At the r2SCAN+D3(BJ) level, an ultrathin sheet of rhombohedral TiSnPtS6 (space group R3) (N = 2 layers) (remark: doubtful: the cells may differ in a second way, such as a distortion that only some of them made, so their differences needn't come from the stated change) shows a calculated E_gap of 1.1 eV.
At the LDA level, the orthorhombic AuGaSe2(100) surface (space group Pna21) (10.1-Å-thick slab) shows a calculated E_gap of 0.7 eV.